1. clean Pt(111) vs. amorphous SiO2 with 4.1 OH/nm², initial uptake of tricarbonyl(trimethylenemethane)ruthenium after the inhibitor acetylacetone (enol) (100 Pa; a layer with a one-molecule gap in each cell wherever it stays), precursor at 10 Pa: transition-state theory on r2SCAN+rVV10 (no better than guessing on published processes) (remark: this method missed its lab check on sticking probabilities; first steps on ideal surfaces, not a film's selectivity; one patch of a glass that a learned potential made; the reference surface relaxed to a lower form; the slab has a lower form; this approach missed its lab check on selectivity; uptake on Pt(111) may be too high) log10 of the relative uptake rate on Pt(111) versus SiO2 at 150 °C 7.6